formula; space group; system; method; remark; result
In4HgP4Se; R3m, rhombohedral; -; HSE06; -; calculated electronic band gap 1.04 eV
CuRu2Ti3; P4/mmm, tetragonal; -; PET-MAD-S 1.6 (machine-learned potential); -; incompressibility 139 GPa
GaIn5Sb6; P3m1, trigonal; at p = 4 GPa; r2SCAN; -; "a 4.458 Å; c-axis lattice parameter 22.12 Å; density 5.995 g/cm³; average distance from each atom to its closest neighbor 2.726 Å; shortest bond length from Ga to its first coordination sphere 2.620 Å; largest Ga–ligand distance in the first coordination shell 2.682 Å"
NiRu2; Cmcm, orthorhombic; -; LDA; -; calculated electronic band gap 0.00 eV
Mn2HfPb3O9; P-3m1, trigonal; -; SevenNet-l3i5 (machine-learned potential); without LO-TO splitting; maximum zone-center phonon frequency (no LO-TO splitting) 766 cm⁻¹
GaInF6; R-3, rhombohedral; -; G0W0+BSE; -; "E_B of the lowest-lying direct exciton 1.209 eV; E_X (lowest bright state) 7.452 eV; BSE refractive index at 589 nm 1.504"
Mo2CaSrO8; I-4, tetragonal; -; SCAN; doubtful: it includes the strain energy of another functional's geometry; E_form -2.82 eV per atom
CuAgF6; R-3, rhombohedral; -; r2SCAN; -; "a 5.249 Å; density 4.390 g/cm³; average distance from each atom to its closest neighbor 1.896 Å"